Computed values

AlBa2O5Y [No. 14]
functional: r²SCAN
mean electron effective mass: 0.64 m_e

Cs2Hg3CdF12 [R-3m]
functional: r²SCAN
field gradient Vzz (Cs): -1.03 ×10²¹ V/m²
field gradient's asymmetry (Cs): 0.00
quadrupole coupling size (Cs): 0.085 MHz
highest NQR line (Cs): 0.018 MHz
field gradient Vzz (Cd): 4.06 ×10²¹ V/m²
field gradient's asymmetry (Cd): 0.00

CPV3 [No. 63]
functional: r²SCAN
elastic constant (C44): 118 GPa
elastic constant (C55): 166 GPa
elastic constant (C66): 162 GPa

Bi2In2K3 [No. 71]
functional: r2SCAN+rVV10
colour CIELAB (L*): 63
colour CIELAB (a*): 2
colour CIELAB (b*): -7
colour CIELAB (C*): 8

NbRu3Ti2 [No. 123]
functional: r²SCAN
bulk modulus: 238 GPa

K3Mg2Se6U [No. 12]
functional: r2SCAN+rVV10
nearest neighbours (U–Se): 2.77 Å
nearest neighbours (Mg–Se): 2.78 Å
nearest neighbours (K–Se): 3.25 Å

K2TlTiBr6 [P-1]
functional: r2SCAN+U+rVV10
electron density of states mass: 1.8 m_e
effective density of conduction states at 300 K: 5.9e+19 per cm³
distance to the next conduction band of its spin: 0.08 eV
distance to the conduction bottom of the other spin: 0.66 eV
hole mass: 5.3 m_e
hole density of states mass: 3.0 m_e

Y6Ru5Au [Immm]
functional: r²SCAN
elastic constant (C44): 41.9 GPa
elastic constant (C55): 63.2 GPa
elastic constant (C66): 40.5 GPa

Lu2CH2 [No. 164]
functional: r²SCAN
states at the Fermi level: 0.081 per eV per atom

Na2Mn2O3 [P43212]
functional: r2SCAN+U shifted to the HSE06 gap
refractive index at 589 nm (across c): 1.96
refractive index at 589 nm (along c): 1.94

TbPS [Pnma]
functional: r²SCAN
mean Bader basin volume (Tb): 15.5 Å³
mean Bader basin volume (P): 20.8 Å³
mean Bader basin volume (S): 24.1 Å³

Ag5Cl2F3 [No. 12]
functional: r²SCAN
electron density of states mass: 0.35 m_e
effective density of conduction states at 300 K: 5.1e+18 per cm³
distance to the next conduction band: 3.34 eV
hole mass: 2.0 m_e
hole density of states mass: 2.8 m_e
effective density of valence states at 300 K: 1.2e+20 per cm³